An F atom (bonded to Si, and to Hf of the surface; F-Si 1.68 Å, F-surface Hf 2.32 Å) of intact adsorbed SiF4 on clean monoclinic HfO2(-111) surface (adsorbate coverage of 0.76 per nm²) was studied in r2SCAN on r2SCAN+rVV10 geometries (remark: at best metastable, as a reacted form is lower), where its ground-state Bader charge of F equals -0.84 e, its net Bader charge of the core-ionized fluorine atom, core-hole charge included equals -0.04 e and its Bader electrons gained by the adsorbate upon core-hole creation (overestimates the charge transfer) equals 0.16.